1. bare TiN(100) versus amorphous SiO2 with 4.1 OH per nm², initial uptake of MoCl5 after the inhibitor HCOOH (100 Pa; a layer with a one-molecule gap in each cell wherever it stays), precursor at 10 Pa: transition-state theory on optB88-vdW//r²SCAN+rVV10 (no better than guessing on published processes) (remark: r2SCAN+rVV10 missed its lab check on sticking probabilities; first steps on ideal surfaces, not a film's selectivity; one patch of a glass that a learned potential made; the limits are for a further step that takes 1 s or no time; the slab has a lower form; this approach missed its lab check on selectivity; uptake on SiO2 may be too low; uptake on TiN(100) may be too high) lower limit of log10 of the uptake rate on TiN(100) over that on SiO2 (250 °C) 6.8, upper limit of log10 of the uptake rate on TiN(100) over that on SiO2 (250 °C) 11.6